DFT results

formula & space group & system & method & electron affinity [eV] \\
\hline
(100) Ba$_2$CrFO$_3$ surface & P4/nmm, tetragonal & film thickness 9.8 Å & HISS & 1.05 \\
(11-20) Al$_3$As$_3$InSb surface & P3m1, trigonal & film thickness 6.2 Å & DFT-LDA & 4.50 \\